Simulation summary

At the LAK on r2SCAN geometries level, an O atom (neighbours Ga at 1.87 Å (which has 4 O), In at 2.14 Å (5 O), In at 2.20 Å (4 O); 3.39 Å from the defect) at an O vacancy holding one H (charge 0; as H on metal; the missing O was bonded to 1 In, 1 Ga and 1 Zn; nearest metals Zn at 1.7 Å, Ga at 1.9 Å, In at 2.8 Å, Ga at 3.2 Å and Zn at 3.7 Å) in a-InGaZnO4 (low density, 4.75 g/cc) (remark: a learned potential made the glass; it may ionize in a larger cell; this form is never the stable one in HSE06) shows a N_s↑ − N_s↓ in the atom's PAW sphere of 0.009 electrons and a p-orbital spin population in the atom's PAW sphere of 0.037 electrons.
Measurements on Ge (Fd-3m) find a defect level above the valence band of 0.38 eV (for Ag, 300 K, acceptor) and a defect level below the conduction band of 0.29 eV (for Ag, acceptor). According to DD-r2SCAN, Ag_Ge in diamond-cubic Ge (net spin 1 μB at charge 0 and 2 μB at charge -1) (remark: the spin is unsure) has an acceptor ionization energy (0/−1) of 0.24 eV and a transition level ε(0/−1) measured down from the CBM of 0.46 eV.
According to ωB97X-D3(BJ), the reactant complex of the gas-phase oxidative addition Ir(acac)(CO) + SiH2Cl2 → Ir(SiH2Cl)(acac)Cl(CO) (singlet; acac: acetylacetonate) has an entropy minus the summed entropies of the isolated reactants, all at 1 bar and 298 K of -172.3 J/(mol K), a r(O–Si) for the extra bond linking the two reactants of 2.40 Å, a Mayer bond order of the additional O–Si bond between the two reactants of 0.15 and a net charge of the first reactant fragment from Hirshfeld population analysis of -0.10 e.
At the HSE06 on r2SCAN+rVV10 geometries level, a polar o-phase (Pca21) HfO2 (011) film with 8 layers of metal ions and vacuum on both sides (polar axis c, at +1.5% biaxial strain, bare) (remark: not checked against measurements; includes the effect of the field from its faces' net charge; it may have no barrier to the lower form; only metastable) shows a slab excess energy over the equally strained bulk, divided by the combined area of both faces of 1.658 J/m2 and an energy above the unstrained bulk P21/c phase of 582.6 meV per cation.
According to transition-state theory on r2SCAN+rVV10, the reaction ethanedithiol → C2H5S2* + H* (by S-H scission, opening one of the surface's Si-N bonds; ethanedithiol = 1,2-ethanedithiol) on amorphous Si3N4 film surface with NH2 and NH site densities of 4.3 and 4.3 nm⁻², respectively (1.16 nm² cell, gas at 10 Pa) (remark: this method missed its lab check on sticking probabilities; a lower path may exist; its edge-sharing tetrahedra may be unusually reactive; one patch of a glass that a learned potential made; the slab has a lower form; with estimated vibrations) has a lg(A/s⁻¹) for the forward reaction of the adsorbed reactant, T = 250 °C of 11.0 and a log10 of the surface reaction rate constant relative to the adsorbed state, k in s⁻¹, T = 250 °C of 5.6.
At the GGA-PBEsol level, Y3Cu4Si4 (space group Immm, No. 71) (r2SCAN structure, axes a < b < c) shows a resistivity–mean free path product for transport along a, constant-λ approximation of 21.0 ×10⁻¹⁶ Ω m², a ρ₀λ product along b (constant mean free path approximation) of 28.9 ×10⁻¹⁶ Ω m², a (ρ₀λ)_c, constant mean free path of 47.8 ×10⁻¹⁶ Ω m² and a resistivity × mean free path (constant MFP, based on direction-averaged conductivity) of 29.1 ×10⁻¹⁶ Ω m².
According to r2SCAN-D4//ωB97X-D3(BJ), the dissociative attachment process e + C6F14 → F⁻ + CF3CF2CF2CF2CF2CF2 in the gas phase (parent molecule: perfluorohexane) (remark: not checked against measurements) has a thermodynamic threshold (T = 0 K) of 1.85 eV.
According to HSE06 hybrid DFT, W-substituted orthorhombic Pca2_1 HfO2 (W on 12.5% of cation sites) compensated by vacancies on 6.25% of cation sites (stress-free, one quasi-random Hf26W4O64 cell) (remark: not checked against measurements; the cell is held, and may deform if free) has an ε_∞ (mean) of 4.43.
According to HSE06-D3(BJ)//r2SCAN+rVV10, the reaction O-H* + AlHMe2 → O-AlMe2* + H2 (first ligand exchange) on (101) surface of α-cristobalite SiO2 with 4.9 Q³ silanols per nm² (1.63 nm² cell) (remark: not checked against measurements) has a reactant E_ad (negative for exothermic adsorption) of -1.37 eV, a reaction energy from separated reactants to separated products of -2.07 eV, an overall reaction energy at the most favourable site found (isolated reactants → isolated products) of -2.37 eV, a ΔE_rxn from separated reactants to products still adsorbed on the surface of -2.13 eV and a gaseous product desorption energy of 0.06 eV.
At the optB88-vdW//rev-vdW-DF2 level, CH3C(CH)OH adsorbed on Si-terminated MnP-type RhSi(011) (axes b < a < c) (remark: the same calculation in rev-vdW-DF2 missed its lab check) shows an E_f [CH4(g)/H2O(g)/H2(g) reference] of 2.46 eV.
According to HSE06 on r2SCAN geometries, a Zn atom (bonded to 4 O at 1.87 to 2.11 Å) in amorphous phase of In-Ga-Zn-O with 5:1:6 cation stoichiometry (defect-free, quenched sample 3) (remark: such values missed their lab check; a learned potential made the glass) has a ⁶⁷Zn quadrupolar coupling constant C_Q of -21.5 MHz.
According to r2SCAN meta-GGA, a Zn atom (bonded to 4 O; 3.31 Å from the defect) at interstitial H (charge +1; as a hydroxyl; nearest metals Ga at 2.3 Å, Zn at 2.4 Å, Ga at 3.3 Å, Zn at 3.3 Å and Zn at 3.4 Å) in amorphous phase of In-Ga-Zn-O with 1:3:2 cation stoichiometry (remark: not checked against measurements; a learned potential made the glass; without the cell's charged background, about 0.2 eV higher per unit of positive charge; with the core hole its sign may differ) has a Zn 1s BE shift (initial state only) vs. mean Zn BE of the defect-free film of 0.39 eV and an initial-state ΔBE(Zn 1s) vs. the same atom without the defect of 0.26 eV.
At the rev-vdW-DF2 level, the Rh(CH2CHCH2)(CO) adsorbate on Rh(111) shows a net Bader charge of the adsorbate of 0.02 e, an adsorption-induced work function shift Δφ for a surface area of 1.01 nm² per adsorbate of -0.62 eV and a highest-frequency harmonic mode of the adsorbate of 3121 1/cm.
At the harmonic transition-state theory on optB88-vdW//rev-vdW-DF2 level, HN(CH3)2* dissociation to CH3NHCH2* + H* on Ni-terminated δ-Ni2Si(100) (cell axes ordered b < a < c) (remark: the same calculation in rev-vdW-DF2 missed its lab check on barriers) shows a lg(k_fwd/s⁻¹) at 200 °C of 1.6, a lg(k_fwd/s⁻¹) at 300 °C of 3.5, a lg(k_fwd/s⁻¹) at 400 °C of 4.8, a log₁₀(k_−1/s⁻¹), reverse step, per site with θ = 1 for each reacting adsorbate, T = 300 °C of 8.4 and a log10 of the reactive sticking coefficient at 300 °C of -0.5.
According to ωB97M-V/C-PCM//B3LYP-D4, the aqueous cleavage of the Si-N bond of Si(SiH3)(NH2)2-NHSiH3 (a cluster model of silicon-rich nitride) by HF with H3O⁺ (3 further explicit waters, etchant at 1 mol/L, its parts already together, an alternative to the lowest path found, associative path) (remark: this method missed its lab check; ωB97M-V's Si-N barriers are far below those from measured etch rates) has a free energy of activation ΔG_act (25 °C, max. rise from reactants or any prior minimum) of 42.3 kJ/mol.
According to ωB97M-V//ωB97X-D3(BJ), gaseous MoCl2(OMe) (name: dichloro(methoxo)molybdenum) has a spin multiplicity of the ground state of 4.
According to GGA-PBEsol, a nearest-neighbor Sn_Ta–V_Ta pair in Ta (space group Im-3m, No. 229) (in the lowest form on its migration path) (remark: a rival form or path lies close; this method missed its lab check) has a V_rel of -5.1 Å^3.
At the RPBE on rescaled r2SCAN geometries level, the Ti_Cu–Cl_Cu defect pair in Cu (space group Fm-3m, No. 225) (108-site supercell, 4.58 Å apart, on lattice sites 4.37 Å apart, sharing 2 host neighbours) (remark: the same calculation in r2SCAN missed its lab check on indium's pairs in Cu and Ag) shows a binding energy E_b (positive values indicate an attractive interaction) of 0.064 eV.
According to r2SCAN+rVV10, H2 adsorbed on W(110), with half a layer of O in threefold hollows (2×1) (1.13 nm² cell) (remark: not checked against measurements) has a molecular adsorption energy (negative if bound) of -0.06 eV.
At the r2SCAN meta-GGA level, F bound to the Al vacancy in NiAl (space group Pm-3m, No. 221) (remark: not checked against measurements; the lone vacancy reconstructs, with one Ni atom moved from its own site to a site of Al) shows a log₁₀(N_vac/N_host) for a trapped F fraction of 0.5 at T = 100 °C of -27.1, a log₁₀(N_vac/N_host) for a trapped F fraction of 0.5 at T = 400 °C of -15.2 and a log₁₀(N_vac/N_host) for a trapped F fraction of 0.5 at T = 800 °C of -9.7.
At the ωB97M-V//r2SCAN+rVV10 with a CCSD(T) cluster correction level, the reaction AsH3(g) + H* → AsH2* + H2(g) (exchange with a surface group; the two bonds swap partners) at a surface Si atom on H-covered Si(110) (1.25 nm² cell) (remark: not checked against measurements) shows an activation energy from the adsorbed state of 2.43 eV, an apparent activation energy (TS relative to the separated reactants) of 2.24 eV, a reverse activation barrier measured from the adsorbed final state of 2.66 eV and an overall barrier height, largest energy difference between any state and a later, higher one, counting desorption of 2.43 eV.
At the RPBE + Boltzmann transport with electron-phonon scattering level, hexagonal WC (space group P-6m2) (remark: the same calculation in r2SCAN missed its lab check on Hall coefficients for a constant mean free path) shows an ordinary Hall effect (OHE) coefficient in a weak a-axis magnetic field at 295 K (negative for electrons) of 12.6 ×10⁻¹⁰ m³/C, a low-field ordinary Hall coefficient R_H at 295 K for B ∥ c of 19.2 ×10⁻¹⁰ m³/C, an orientationally averaged weak-field ordinary Hall coefficient at 295 K of 14.8 ×10⁻¹⁰ m³/C and a phonon-limited μ_H at 295 K (from directional averages) of 110 cm²/Vs.
At the r2SCAN meta-GGA level, a suspended (111)-oriented film, 1.24 nm in thickness, of NiSi2 (space group Fm-3m, No. 225) (12 atomic layers, both faces Si-terminated and cut 0.78 Å above the next Ni layer, with 8 F atoms/nm² adsorbed in an ordered layer on the top face) shows a DOS(E_F) normalised by the number of atoms in the conductor of 0.221 states/(eV atom).
At the dielectric-dependent range-separated hybrid r2SCAN level, Ti adatom on a freestanding InSe monolayer shows a stable defect charge q (E_F = midgap) of 1 e, an upper limit of the stable charge-state range of 2 e and a most negative stable charge state of -1 e.